DFT results

[HISS] Co5Al4Ge [P4/mmm]: calculated bandgap = 0.00 eV
[DFT-PBEsol] uranium(V,VI) oxide (U3O8) [P-31m], +5.4% shear strain between [1-100] and [11-20]: average nearest-neighbour interatomic distance = 2.113 angstrom, minimum first-shell distance around O = 2.065 angstrom, longest O–neighbour distance in the first coordination sphere = 2.677 angstrom
[DFT-r2SCAN] titanium dinitride (TiN2) [Pnnm], on the lattice of RuN2: average nearest-neighbour interatomic distance = 1.603 angstrom, avg. NN distance at the Ti site (6 neighbors) = 2.068 angstrom
[DFT-r2SCAN] Al6MoO12 [R-3] (remark: doubtful): hole conductivity effective mass (directional harmonic mean) = 1.023 m_0
[DFT-r2SCAN] CaPt3CuB [P6/mmm]: average volume per atom = 15.6 Å3/atom
[SevenNet-l3i5 (machine-learned potential)] Ba2GaO4 [I4/mmm]: average volume per atom = 16.1 Å3/atom
[DFT-r2SCAN] TaNbFe4Pt2 [P4/mmm], spins ferromagnetic: E_form = -0.22 eV/atom
[DFT-HSE06] ScInGaAlO6 [R3] (remark: doubtful: the cell isn't fully relaxed): average volume per atom = 10.3 Å3/atom
[HISS] FePd2Rh [I-4m2]: near-Fermi-level density of states (DOS, window half-width ≈ 0.2 eV) = 0.447 states/eV per atom, spin polarisation of the electronic states near the Fermi level = -57.55 %, maximum site-projected spin moment = 3.621 Bohr magnetons
[DFT-HSE06] Nb6Cr5Ni [Immm]: average volume per atom = 14.5 Å3/atom
[DFT-HSE06] Mg3Sn2S2Te3 [R3m]: calculated bandgap = 0.27 eV
[rVV10] C20H17ClN2O4 [P1], at 3 GPa: longest O–neighbour distance in the first coordination sphere = 1.494 angstrom, (V − V0)/V0 = -12.05 %